DFT results

Calculations on Y2BiSbO8 in Cmmm with r²SCAN shifted to the HSE06 gap yield an a-axis refractive index at 589 nm of 2.17, an index of refraction along b at a wavelength of 589 nm of 2.02 and a refractive index n in the crystallographic c direction at λ = 589 nm of 2.17.
With r²SCAN shifted to the HSE06 gap, we obtain for KZn4Sb3O12 in R3, rhombohedral a refractive index in the long-wavelength limit of 1.86, an electronic dielectric constant of 3.48, a real part of the complex refractive index at 589 nm of 1.90, an optical birefringence (λ → ∞) of 0.000, an optical anisotropy Δn (589 nm) of 0.001 and an Abbe number (ν<sub>d</sub>) of 32.
With r²SCAN+rVV10 shifted to the HSE06 gap, we obtain for C<sub>6</sub>H<sub>8</sub>CdN<sub>10</sub>O<sub>4</sub> in C2/c, no. 15 a refractive index in the long-wavelength limit of 1.68, an electronic dielectric constant of 2.81, a real part of the complex refractive index at 589 nm of 1.70, an optical birefringence (λ → ∞) of 0.185, an optical anisotropy Δn (589 nm) of 0.195 and an Abbe number (ν<sub>d</sub>) of 43.
Calculations on ZrRh<sub>6</sub>Si<sub>4</sub> in P-6m2, no. 187 with r²SCAN yield an interband contribution to ε<sub>2</sub> at 3 eV of 16 and an interband contribution to ε<sub>2</sub> at 5 eV of 10.
Calculations on CuAg<sub>12</sub>Au<sub>5</sub> in C2/m, no. 12 with r²SCAN yield a Cu 3d PDOS at E<sub>F</sub> (states/eV/Cu atom) of 0.073, an Ag 4d PDOS at E<sub>F</sub> (states/eV/Ag atom) of 0.037 and an Au 5d PDOS at E<sub>F</sub> (states/eV/Au atom) of 0.060.
With r²SCAN + SOC, we obtain for RbNaPtS<sub>2</sub> in Cmc2<sub>1</sub>, no. 36 a spin splitting ΔE<sub>VB</sub> of 30 meV and a spin splitting of the conduction band of 21 meV.
Calculations on BaAg2Sb2 in I4/mmm with r²SCAN+rVV10 yield a N(E<sub>F</sub>) including spin-orbit coupling of 0.36 per eV per atom.
With HSE, we obtain for Rb<sub>2</sub>SrCd<sub>2</sub>S<sub>4</sub> in C2/m, no. 12 a computed electronic band gap of 2.7 eV.
Calculations on SrCa3S4 in P4/mmm with HSE yield a computed direct gap E<sub>g</sub>^dir of 3.42 eV and a computed E<sub>g</sub> (with SOC) of 3.39 eV.
Calculations on La<sub>6</sub>Ge<sub>2</sub>VS<sub>14</sub> in P3, no. 143 with r²SCAN yield a m<sub>n</sub>* parallel to the (001) plane of 1.8 m_e and an effective electron mass in the c direction of 0.72 m_e.
With r²SCAN, we obtain for Sc<sub>4</sub>NiAu<sub>2</sub>Zn in R-3m, no. 166 an incompressibility of 107 GPa.
With r²SCAN, we obtain for Zr<sub>2</sub>Pd<sub>2</sub>In in P4<sub>2</sub>/mnm, no. 136 an avg. Bader charge (Zr) of 1.61 e, an avg. Bader charge (Pd) of -1.46 e and an avg. Bader charge (In) of -0.30 e.